Computed values

Task: estimate the r2SCAN+rVV10 result for Au4MnTe4 in I-42m, No. 121.
Answer: electronic DOS in a window of about ±0.2 eV centered on the Fermi energy 0.414 states/eV per atom, degree of spin polarisation around E_F 21.71 % and largest local spin magnetic moment μ_spin 4.343 μB

Task: estimate the PBEsol+SOC result for Co2PtPd in P4/nmm, No. 129.
Answer: electronic DOS in a window of about ±0.2 eV centered on the Fermi energy 1.013 states/eV per atom, largest local spin magnetic moment μ_spin 1.900 μB and maximum absolute m_orb over all atomic sites 0.091 μB

Task: estimate the DFT-PBEsol result for La3SnN2 in I4/mmm, No. 139 (at 3 GPa).
Answer: electronic DOS in a window of about ±0.2 eV centered on the Fermi energy 0.576 states/eV per atom

Task: estimate the mBEEF result for CrB-type scandium monosilicide (biaxially strained by +3% in the (100) plane).
Answer: electronic DOS in a window of about ±0.2 eV centered on the Fermi energy 0.534 states/eV per atom, mean Fermi speed 4.286 10⁵ m/s, elastic strain energy 18.35 meV/atom and mean biaxial stress (tension positive) 5.802 GPa

Task: estimate the DFT (LDA) result for HfAu4 in I4/m.
Answer: electronic DOS in a window of about ±0.2 eV centered on the Fermi energy 0.269 states/eV per atom

Task: estimate the r2SCAN+rVV10 result for V3Al in P63/mmc, No. 194 (remark: doubtful: the average over energy may be far from the value at the Fermi level itself, and can even change the other way).
Answer: electronic DOS in a window of about ±0.2 eV centered on the Fermi energy 1.325 states/eV per atom

Task: estimate the LAK result for TiNi2Si6 in P-3m1, No. 164.
Answer: electronic DOS in a window of about ±0.2 eV centered on the Fermi energy 0.339 states/eV per atom

Task: estimate the DFT-PBEsol result for Ce2AgAuSi2 in P3m1 (-3% uniaxial strain along [1-100]) (remark: doubtful: the average over energy may be far from the value at the Fermi level itself, and can even change the other way).
Answer: electronic DOS in a window of about ±0.2 eV centered on the Fermi energy 2.833 states/eV per atom

Q: What does WC give for MnFeCo2Ni4 in Pmm2 (-4.5% biaxial strain in the (001) plane)?
A: The electronic DOS in a window of about ±0.2 eV centered on the Fermi energy is 1.046 states/eV per atom, the degree of spin polarisation around E_F is -17.38 % and the largest local spin magnetic moment μ_spin is 2.926 μB.

Task: estimate the DFT-PBEsol result for VNbWRu3 in P4mm (+1.6% biaxial strain in the (001) plane).
Answer: electronic DOS in a window of about ±0.2 eV centered on the Fermi energy 0.970 states/eV per atom, elastic strain energy 7.095 meV/atom and mean biaxial stress (tension positive) 5.203 GPa

Task: estimate the DFT-PBEsol result for HfNiGe2 in Pmn21, No. 31 (biaxially strained by -3% in the (100) plane).
Answer: electronic DOS in a window of about ±0.2 eV centered on the Fermi energy 0.341 states/eV per atom, elastic strain energy 15.54 meV/atom and mean biaxial stress (tension positive) -4.858 GPa

Task: estimate the TASK result for ordered Hf0.5Ti0.5NH in P4mm, No. 99.
Answer: electronic DOS in a window of about ±0.2 eV centered on the Fermi energy 0.043 states/eV per atom